Calculated properties

WCrFe (Imma)
functional: SOGGA
density of states within about 0.4 eV of the Fermi energy: 1.199 states/eV per atom

intermetallic Sc2AgGa (P4/mmm)
functional: DFT-PBEsol
density of states within about 0.4 eV of the Fermi energy: 0.764 states/eV per atom